Simulation summary

| compound | space group | case | theory | remark | result |
|---|---|---|---|---|---|
| reaction SiH₂Cl₂(g) + Si₂H₆(g) → SiH₃SiHCl₂(g) + SiH₄(g) | - | - | CCSD(T)//ωB97X-D3(BJ) | not checked against measurements | 298 K activation enthalpy for the singlet channel measured from the separated-reactant asymptote 260.7 kJ mol⁻¹ |
| bare Ru(0001) | - | MoO2Cl2 adsorbed, 1.01 nm² cell, gas at 10 Pa | transition-state theory on rev-vdW-DF2//r2SCAN+rVV10 | this method missed its lab check on desorption; the adsorbed molecule has a nearly broken bond | log10 θ_eq of the intact molecule at 250 °C, neglecting reactions 0.0 |
| SiH₂N(CH₃)₂* → N(CH₃)₂* + SiH₂* on Si-terminated RhSi(011) (MnP-type, b < a < c) | - | - | harmonic transition-state theory on rev-vdW-DF2 | this method missed its lab check on barriers | log10(k_f/s⁻¹) at 200 °C 7.6; log10(k_f/s⁻¹) at 300 °C 8.6; log10(k_f/s⁻¹) at 400 °C 9.4; base-10 logarithm of the per-site reverse rate constant in s⁻¹ at 300 °C and unit coverages 11.4 |
| zinc-doped GaAs (F-43m) with a dopant concentration of 3.4×10²⁰ atoms/cm³ (1.56% of the gallium replaced) | - | neutral dopants in a periodic supercell, undoped r2SCAN lattice parameters, without SOC | r2SCAN meta-GGA | not checked against measurements | scattering potential of the dopant for valence band holes (product of cell volume and r.m.s. matrix element, wave vector change 0.48 Å⁻¹, 0.20 eV from the band edge) 44 eV Å³ |
| gas-phase reaction ZnMe2(NH3) → ZnMe2 + NH3 | - | - | PBE0-D3(BJ) | not checked against measurements | BDE_298 25.9 kJ mol⁻¹; reaction entropy at 298 K and 1 bar 95 J/(mol K) |
| wurtzite GaN with 8.33% Gd on the cation sublattice | - | (0001) film with ε_xx = ε_yy = -2% in the film plane, one Ga₄₄Gd₄N₄₈ SQS supercell, all dipoles reversed together via the layered hexagonal structure | DFT-LDA | the same calculation in r2SCAN+rVV10 missed its lab check; real films switch at far lower fields | homogeneous-switching coercive field from the path's steepest slope, forward 52.5 MV/cm; intrinsic coercive field from the maximum slope of the switching path, backward 53.7 MV/cm |
| ZnInGaO₄ (IGZO) | R3m, rhombohedral | Sc atom occupying a Zn lattice site, ordered approximant, net defect charge +1 e, 1×10²⁶ defects/m³, e-ph scattering omitted | PBEsol (partly with r2SCAN force constants) + T-matrix and Boltzmann transport | the same calculation in r2SCAN missed its lab check on dopants that give free carriers; the defect's scattering is probably a little low; the real, disordered material conducts heat much less well | average phonon-defect scattering rate at 0.5 THz 0.0033 ns⁻¹; average phonon-defect scattering rate at 1 THz 0.042 ns⁻¹; average phonon-defect scattering rate at 1.5 THz 0.23 ns⁻¹; average phonon-defect scattering rate at 2 THz 1.0 ns⁻¹; average phonon-defect scattering rate at 3 THz 14 ns⁻¹; average phonon-defect scattering rate at 4 THz 18 ns⁻¹ |
| SiO₂(101) (α-cristobalite, 4.9 single silanols/nm²) | - | band of the bend of OH bonded to Si (the higher in wavenumber of 2 such; one mode per cell) at the reacting site after the step Hf-O-H* + SiCl4 → Hf-O-SiCl3* + HCl (earlier: HfCl4 binds at O-H and loses Cl as HCl, then H2O replaces the grafted group's Cl with OH, releasing HCl (three times)), simulation cell of 1.6 nm² | DFT (PBEsol) | not checked against measurements; a dipole slope is far from the other methods'; the product may have lower forms | integrated IR absorption intensity per cell, polarised along the surface normal 0.3 km/mol |
| gaseous As(vinyl)3⁺ | - | doublet, cation of: trivinylarsine | ωB97X-D3(BJ) | - | Hirshfeld charge q(As) 0.48 e; least positive Hirshfeld charge on one vinyl ligand 0.16 e; most positive Hirshfeld charge on one vinyl ligand 0.17 e; Hirshfeld spin population on the As atom 0.56; lowest Hirshfeld spin population on one vinyl ligand 0.10; highest Hirshfeld spin population on one vinyl ligand 0.17 |
| Si0.5Ge0.5(100)-(2×1), with one H on each dimer atom | - | cell's unreacted Ge-H bonds (3, held in place) around the step Si-H* + HfCl4 → Si-HfCl3* + HCl, 1.2 nm² cell | PBEsol Born charges | not checked against measurements; one random arrangement of the alloy; the product may have lower forms; rough, from few k-points | total stretching-mode intensity I_IR after the reaction step (surface-normal field) 40 km/mol |
| cyclo[CH₂CH₂CH₂CH₂CH₂CH₂]/C54-TiSi₂(111), Si-terminated | - | - | rev-vdW-DF2 | this method missed its lab check | chemisorption or physisorption energy (negative if bound) -0.43 eV; formation energy with CH₄(g) and H₂(g) as reference states 3.38 eV |
| gaseous TiH4 | - | name: titanium tetrahydride | binary-encounter-Bethe (BEB) theory on Hartree-Fock orbitals with an ωB97M-V threshold | not checked against measurements; Hartree-Fock's electronic state may differ from DFT's | rate coefficient for ionization by electron impact (Maxwell–Boltzmann distribution, k_BT_e = 2 eV) 1.7e-16 m³/s; rate coefficient for ionization by electron impact (Maxwell–Boltzmann distribution, k_BT_e = 3 eV) 1.5e-15 m³/s; rate coefficient for ionization by electron impact (Maxwell–Boltzmann distribution, k_BT_e = 5 eV) 1e-14 m³/s; rate coefficient for ionization by electron impact (Maxwell–Boltzmann distribution, k_BT_e = 10 eV) 4.9e-14 m³/s |